Simulation summary

PBEsol+U+V gives Fe2Li2Mn3O10 (Cm, no. 8) (element: Fe) an average linear-response Hubbard U of 6.33 eV, a metal–ligand Hubbard ⟨V⟩ (LR) of 1.19 eV and a d-state share of the valence band edge calculated with PBEsol+U+V of 21 %.
r2SCAN+rVV10 predicts that GeMgP2 (P41212, no. 92) has a density ρ of 2.89 g/cc, an E_hull (compound itself excluded from the hull) of 87 meV per atom and a cohesive energy per atom of 3.56 eV per atom. In experiments on GeMgP2 (sphalerite, F-43m), the density is 2.92 g/cm³ (298 K, X-ray).
HSEsol predicts that Hf3Te2S2Cl4 (P2) has a computed band gap Eg of 0.69 eV.
r²SCAN predicts that EuRe2 (Fd-3m, no. 227) has a volume per atom of 19.0 Å^3/atom.